DFT results

At the transition-state theory on optB88-vdW//r²SCAN+rVV10 level, the reaction [C5HF6O2]* + HfCp(NMe2)3 → NMe2* + [C5HF6O2]Hf(C5H5)(NMe2)2* (HfCp(NMe2)3 = (cyclopentadienyl)tris(dimethylamido)hafnium) at a full inhibitor layer of hexafluoroacetylacetone (enol) (bound by Hhfac → C5HO2F6* + ½ H2; 2.7 per nm²), less one molecule per cell, on clean Cu(111) surface (supercell area 1.48 nm², p_gas = 10 Pa) (remark: not checked against measurements; the product can fall back, so it assumes a further step that takes 1 s; with estimated vibrations) shows a log10(r_net / s⁻¹) per site at 150 °C, competing reactions neglected of -11.6, a log10(r_net / s⁻¹) per site at 250 °C, competing reactions neglected of -11.7 and a log10(r_net / s⁻¹) per site at 350 °C, competing reactions neglected of -12.3.

At the transition-state theory on rev-vdW-DF2//r²SCAN+rVV10 level, the reaction MoO2Cl2 → MoO2Cl* + Cl* at a full inhibitor layer of hexafluoroacetylacetone (enol) (bound by Hhfac → C5HO2F6* + ½ H2; 2.6 per nm²), less one molecule per cell, on clean Mo(110) surface (supercell area 1.54 nm², p_gas = 10 Pa) (remark: not checked against measurements; the product can fall back, so it assumes a further step that takes 1 s; with estimated vibrations) shows a log10(r_net / s⁻¹) per site at 250 °C, competing reactions neglected of 1.0, a log10(r_net / s⁻¹) per site at 400 °C, competing reactions neglected of 0.8 and a log10(r_net / s⁻¹) per site at 550 °C, competing reactions neglected of 0.6.

According to transition-state theory on r²SCAN+rVV10, the reaction O-H* + HfCp(NMe2)3 → O-Hf(C5H5)(NMe2)2* + HNMe2 (HfCp(NMe2)3 = (cyclopentadienyl)tris(dimethylamido)hafnium) at a full inhibitor layer of pyrrole (bound by pyrrole + OH* → C4H4N* + H2O; 3.3 per nm²) on a-HfO2 with an OH site density of 6.7 sites/nm² (supercell area 1.19 nm², p_gas = 10 Pa) (remark: not checked against measurements; a surface atom is drawn up, over an unknown barrier; one patch of a glass that a learned potential made; other bonds change too; with estimated vibrations) has a log10(r_net / s⁻¹) per site at 150 °C, competing reactions neglected of -16.4, a log10(r_net / s⁻¹) per site at 250 °C, competing reactions neglected of -14.7 and a log10(r_net / s⁻¹) per site at 350 °C, competing reactions neglected of -13.5.

At the transition-state theory on r²SCAN+rVV10 level, the reaction Mo(PhEt)2 → C16H19Mo* + H* (by C-H scission; Mo(PhEt)2 = bis(ethylbenzene)molybdenum) at a full inhibitor layer of bis(dimethylamino)dimethylsilane (bound by SiMe2(NMe2)2 → SiC4H12N* + C2H6N*; 1.3 per nm²) on bare W(110) (1.48 nm² cell, gas at 10 Pa) (remark: not checked against measurements; a structure isn't fully relaxed; assumes that the H is carried off; the inhibitors move aside, over an unknown barrier; with estimated vibrations) shows a log10(r_net / s⁻¹) per site at 150 °C, competing reactions neglected of -5.7, a log10(r_net / s⁻¹) per site at 250 °C, competing reactions neglected of -5.2 and a log10(r_net / s⁻¹) per site at 350 °C, competing reactions neglected of -4.8.

According to transition-state theory on optB88-vdW//r²SCAN+rVV10, the reaction O-H* + SiMe3(NMe2) → O-SiMe3* + HNMe2 (SiMe3(NMe2) = (dimethylamino)trimethylsilane) on a-Ta2O5 with an OH site density of 4.7 sites/nm² (supercell area 1.27 nm², p_gas = 10 Pa) (remark: r2SCAN+rVV10 missed its lab check on sticking probabilities; a lower path may exist; one patch of a glass that a learned potential made; the slab has a lower form; with estimated vibrations) has a log10(r_net / s⁻¹) per site at 150 °C, competing reactions neglected of 4.4, a log10(r_net / s⁻¹) per site at 250 °C, competing reactions neglected of 4.3, a log10(r_net / s⁻¹) per site at 350 °C, competing reactions neglected of 4.1 and a log10(r_net / s⁻¹) per site at 450 °C, competing reactions neglected of 3.6.

According to transition-state theory on ωB97M-V//r²SCAN+rVV10, the reaction F* + RuO4 → RuO4F* (bound by one of its O in the place of that F) on amorphous SiO2 surface with 4.1 F atoms per nm² (supercell area 1.45 nm², p_gas = 10 Pa) (remark: r2SCAN+rVV10 missed its lab check on sticking probabilities; its electronic state is in doubt; one patch of a glass that a learned potential made; the product can fall back, so it assumes a further step that takes 1 s; the product is barely a minimum; the saddle may be that of another motion; the slab has a lower form; with estimated vibrations) has a log10(r_net / s⁻¹) per site at 150 °C, competing reactions neglected of -27.4, a log10(r_net / s⁻¹) per site at 250 °C, competing reactions neglected of -24.5, a log10(r_net / s⁻¹) per site at 350 °C, competing reactions neglected of -22.6 and a log10(r_net / s⁻¹) per site at 450 °C, competing reactions neglected of -21.2.

At the transition-state theory on optB88-vdW//r²SCAN+rVV10 level, the reaction N-H* + Mo(NtBu)2(NMe2)2 → N-Mo(NtBu)(NHtBu)(NMe2)2* (Mo(NtBu)2(NMe2)2 = bis(tert-butylimido)bis(dimethylamido)molybdenum) on a-Si3N4 with 4.3 NH2/nm² and 4.3 NH/nm² (supercell area 2.33 nm², p_gas = 10 Pa) (remark: r2SCAN+rVV10 missed its lab check on sticking probabilities; a lower path may exist; its edge-sharing tetrahedra may be unusually reactive; one patch of a glass that a learned potential made; the product can fall back, so it assumes a further step that takes 1 s; the slab has a lower form; with estimated vibrations) shows a log10(r_net / s⁻¹) per site at 150 °C, competing reactions neglected of -8.0, a log10(r_net / s⁻¹) per site at 250 °C, competing reactions neglected of -9.8, a log10(r_net / s⁻¹) per site at 350 °C, competing reactions neglected of -11.2 and a log10(r_net / s⁻¹) per site at 450 °C, competing reactions neglected of -12.1.

At the transition-state theory on rev-vdW-DF2//r²SCAN+rVV10 level, the reaction Ru(EtCp)2 → Ru(EtCp)* + EtCp* (Ru(EtCp)2 = bis(ethylcyclopentadienyl)ruthenium) at a full inhibitor layer of butanethiol (bound by BuSH → C4H9S* + ½ H2; 6.1 per nm²), less one molecule per cell, on clean Co(0001) surface (supercell area 1.47 nm², p_gas = 10 Pa) (remark: not checked against measurements; a structure isn't fully relaxed; a surface atom is drawn up, over an unknown barrier; an inhibitor lifts off the surface, over an unknown barrier; from a constrained structure, not a true saddle; includes a rearrangement of the surface; the final products' energy is unknown; the inhibitors move aside, over an unknown barrier; with estimated vibrations) shows a log10(r_net / s⁻¹) per site at 150 °C, competing reactions neglected of -58.4, a log10(r_net / s⁻¹) per site at 250 °C, competing reactions neglected of -47.5 and a log10(r_net / s⁻¹) per site at 350 °C, competing reactions neglected of -40.0.

According to transition-state theory on r²SCAN+rVV10, the reaction Ru(dmbd)(CO)3 → Ru(dmbd)(CO)2* + CO* (Ru(dmbd)(CO)3 = tricarbonyl(2,3-dimethylbutadiene)ruthenium) at a full inhibitor layer of ethanol (bound by EtOH → C2H5O* + ½ H2; 6.7 per nm²), less one molecule per cell, on bare TiN(100) surface (supercell area 1.78 nm², p_gas = 10 Pa) (remark: not checked against measurements; its electronic state is in doubt; the product can fall back, so it assumes a further step that takes 1 s; with estimated vibrations) has a log10(r_net / s⁻¹) per site at 150 °C, competing reactions neglected of -20.0, a log10(r_net / s⁻¹) per site at 250 °C, competing reactions neglected of -19.3 and a log10(r_net / s⁻¹) per site at 350 °C, competing reactions neglected of -18.8.

At the transition-state theory on r²SCAN+rVV10 level, the reaction [C4H9S]* + SiH3(NiPr2) → NiPr2* + [C4H9S]SiH3 (SiH3(NiPr2) = (diisopropylamino)silane) at a full inhibitor layer of butanethiol (bound by BuSH → C4H9S* + ½ H2; 5.7 per nm²) on clean Ru(0001) surface (supercell area 1.57 nm², p_gas = 10 Pa) (remark: not checked against measurements; from a constrained structure, not a true saddle; the final products' energy is unknown; with estimated vibrations) shows a log10(r_net / s⁻¹) per site at 150 °C, competing reactions neglected of -71.9, a log10(r_net / s⁻¹) per site at 250 °C, competing reactions neglected of -58.4 and a log10(r_net / s⁻¹) per site at 350 °C, competing reactions neglected of -49.1.

At the transition-state theory on HSE06-D3(BJ)//r²SCAN+rVV10 level, the reaction Ru(tmm)(CO)3 → Ru(tmm)(CO)2* + CO (Ru(tmm)(CO)3 = tricarbonyl(trimethylenemethane)ruthenium) at a full inhibitor layer of acetylacetone (enol) (bound by Hacac + OH* → C5H7O2* + H2O; 2.8 per nm²) on wurtzite CoO(0001) with 5.7 bridging OH per nm² (a model of cobalt's native oxide) (1.40 nm² cell, gas at 10 Pa) (remark: not checked against measurements; a higher saddle may lie on the way; with estimated vibrations) shows a log10(r_net / s⁻¹) per site at 150 °C, competing reactions neglected of -28.7, a log10(r_net / s⁻¹) per site at 250 °C, competing reactions neglected of -23.3 and a log10(r_net / s⁻¹) per site at 350 °C, competing reactions neglected of -19.7.

At the transition-state theory on ωB97M-V//r²SCAN+rVV10 level, the reaction Mo(cht)(CO)3 → Mo(cht)(CO)2* + CO (Mo(cht)(CO)3 = tricarbonyl(cycloheptatriene)molybdenum) at a full inhibitor layer of acetic acid (bound by AcOH + OH* → C2H3O2* + H2O; 5.4 per nm²) on a-Al2O3 with an OH site density of 7.2 sites/nm² (supercell area 1.11 nm², p_gas = 10 Pa) (remark: not checked against measurements; a surface atom is drawn up, over an unknown barrier; from a constrained structure, not a true saddle; one patch of a glass that a learned potential made; the final products' energy is unknown; the reference layer relaxed to a lower form; the slab has a lower form; with estimated vibrations) shows a log10(r_net / s⁻¹) per site at 150 °C, competing reactions neglected of -34.7, a log10(r_net / s⁻¹) per site at 250 °C, competing reactions neglected of -28.5 and a log10(r_net / s⁻¹) per site at 350 °C, competing reactions neglected of -24.3.

According to transition-state theory on ωB97M-V//r²SCAN+rVV10, the reaction Si-H* + PH2(tBu) → Si-PH2* + isobutane (PH2(tBu) = (tert-butyl)phosphine) on H-terminated Si(110) (one H per top-layer Si atom) (supercell area 1.25 nm², p_gas = 10 Pa) (remark: r2SCAN+rVV10 missed its lab check on sticking probabilities; from a constrained structure, not a true saddle; with estimated vibrations) has a log10(r_net / s⁻¹) per site at 150 °C, competing reactions neglected of -45.7, a log10(r_net / s⁻¹) per site at 250 °C, competing reactions neglected of -37.0, a log10(r_net / s⁻¹) per site at 350 °C, competing reactions neglected of -31.0 and a log10(r_net / s⁻¹) per site at 450 °C, competing reactions neglected of -26.7.

According to transition-state theory on rev-vdW-DF2//r²SCAN+rVV10, the reaction O-H* + MoO2Cl2 → O-MoOCl2(OH)* on amorphous WO3 with an OH density of 4.1 nm⁻², as a model of native W oxide (supercell area 1.46 nm², p_gas = 10 Pa) (remark: this method missed its lab check on sticking probabilities; one patch of a glass that a learned potential made; the product can fall back, so it assumes a further step that takes 1 s; with estimated vibrations) has a log10(r_net / s⁻¹) per site at 150 °C, competing reactions neglected of -6.1, a log10(r_net / s⁻¹) per site at 250 °C, competing reactions neglected of -7.6, a log10(r_net / s⁻¹) per site at 350 °C, competing reactions neglected of -8.6 and a log10(r_net / s⁻¹) per site at 450 °C, competing reactions neglected of -9.3.

According to transition-state theory on r²SCAN+rVV10, the reaction O-[C4H12NSi]* + Ru(EtCp)2 → O-Ru(EtCp)* + [C4H12NSi]EtCp* (Ru(EtCp)2 = bis(ethylcyclopentadienyl)ruthenium) at a full inhibitor layer of bis(dimethylamino)dimethylsilane (bound by SiMe2(NMe2)2 + H* → SiC4H12N* + C2H7N; 2.0 per nm²), less one molecule per cell, on a-TiO2 with an OH site density of 4.1 sites/nm² (supercell area 1.46 nm², p_gas = 10 Pa) (remark: not checked against measurements; an unconfirmed saddle; one patch of a glass that a learned potential made; the product can fall back, so it assumes a further step that takes 1 s; with estimated vibrations) has a log10(r_net / s⁻¹) per site at 150 °C, competing reactions neglected of -38.7, a log10(r_net / s⁻¹) per site at 250 °C, competing reactions neglected of -34.1 and a log10(r_net / s⁻¹) per site at 350 °C, competing reactions neglected of -31.0.